Sn<sub>4</sub>BaTe<sub>5</sub> [Immm] / HSE06 / theoretical band gap: 0.77 eV